Simulation summary

According to r2SCAN ΔSCF on r2SCAN+rVV10 geometries, an F atom (bonded to Hf; F-Hf 1.94 Å; one of 2 alike) of intact adsorbed HfF4 on amorphous SiO2 with a surface Si-CH3 density of 4.1 nm⁻² (coverage 0.69 per nm²) (remark: not checked against measurements; one small patch, and a learned potential made the glass) has a F 1s XPS chemical shift referenced to the F atom bonded to Hf in the free HfF4 molecule of -3.30 eV, an initial-state component of the F 1s binding energy shift with respect to F bound to Hf in gaseous HfF4 of -2.35 eV and a F 1s final-state shift (screening part only) vs. Hf-bonded F in HfF4(g) of -0.95 eV.